DFT results

At the optB86b-vdW level, a bilayer of GaSe-type GaInSe2 (Se-Ga-In-Se from the bottom) on GaSe-type GaInSe2 (Se-In-Ga-Se from the bottom) in AbbA BaaB stacking (stacking notation starts at the bottom, capitals mark anions) (remark: not checked against measurements) shows a computed band gap of 1.06 eV.
At the HSE06 on r²SCAN+rVV10 geometries level, layered hexagonal (held flat) AlN with Ca on 8.33% of the cation sites and Hf on 8.33% of the cation sites (clamped to the wurtzite phase's (0001) plane at +1% biaxial strain, one quasi-random Al40Ca4Hf4N48 cell) (remark: this method missed its lab check) shows a computed band gap (counting any defect levels) of 2.91 eV.